Ta14SiGe (Cmmm)
functional: r2SCAN
average distance d_avg from Si to the 8 nearest atoms: 2.833 Å

V2GaSi3 (Fdd2)
functional: r2SCAN
average distance d_avg from Si to the 8 nearest atoms: 2.650 Å